At the PBEsol level, Co3Zn2 (R-3m, rhombohedral) (alternating spin-up and spin-down (11-20) planes) (remark: doubtful: it includes the strain energy of another functional's geometry) shows an E − E(FM start) of 99.25 meV per Co atom.
According to WC, orthorhombic Co2Si (spin polarization neglected) (remark: doubtful: it includes the strain energy of another functional's geometry) has an E − E(FM start) of 2.49 meV per Co atom.
According to PBEsol+U, CdCoF4 (Cmmm, orthorhombic) (alternating spin-up and spin-down (010) planes) (remark: doubtful: it includes the strain energy of another functional's geometry) has an E − E(FM start) of -1.40 meV per Co atom.
At the WC level, Co (Fm-3m, cubic) (spin polarization neglected) (remark: doubtful: it includes the strain energy of another functional's geometry) shows an E − E(FM start) of 123.5 meV per Co atom.